[a mean-field microkinetic model on RPBE//rev-vdW-DF2 (worse than guessing on published processes)] thermal ALD of HfSi on Si-terminated HfSi(210) (axes b < c < a) from Hf(N(CH3)2)3Cp, then SiH4, then H2, doses: 10 Pa for 2 s then 100 Pa for 10 s then 100 Pa for 10 s, with 5 s purges (remark: this model missed its lab check; the model has no sink for the precursor's carbon, so any that stays limits growth; no growth of HfSi; that may be false, as this functional puts deposition too far uphill): net Hf growth per cycle at 400 °C = 0.00 atoms/nm², net Si growth per cycle at 400 °C = 0.00 atoms/nm²
[a mean-field microkinetic model on optB88-vdW//rev-vdW-DF2 (worse than guessing on published processes)] thermal ALD of HfN on Hf/N-terminated HfN(100) from Hf(N(CH3)2)3Cp, then H2, then NH3, doses: 10 Pa for 2 s then 100 Pa for 10 s then 100 Pa for 10 s, with 5 s purges (remark: this model missed its lab check; the model lacks some of a nitride's states, so a lack of growth may be false; growth from the precursor alone may be false; the model has no sink for the precursor's carbon, so any that stays limits growth; saturation is unsure, as dense layers rebuild the surface; no growth of HfN, with solid C favoured; that may be false, as this functional puts deposition too far uphill): net Hf growth per cycle at 200 °C = 0.020 atoms/nm², net N growth per cycle at 200 °C = 0.027 atoms/nm², net Hf growth per cycle at 300 °C = 0.077 atoms/nm², net N growth per cycle at 300 °C = 0.10 atoms/nm²